Calculations on B on the Ga site neighboring a vacant Ga site (BGa–VGa) in GaN (charge -2, spin 1/2, about C1 symmetry, nucleus: Ga with 4 N at 1.94 to 2.00 Å, 3.25 Å from the atom with the most spin) with r²SCAN on HSE06 geometries (remark: the isotropic part lacks core polarization; in a test radical the isotropic part was over 25% off the all-electron value) yield an isotropic ⁶⁹Ga hyperfine coupling a of -9.59 MHz and an axial ⁶⁹Ga hyperfine coupling b (A∥ = a + 2b) of 0.65 MHz.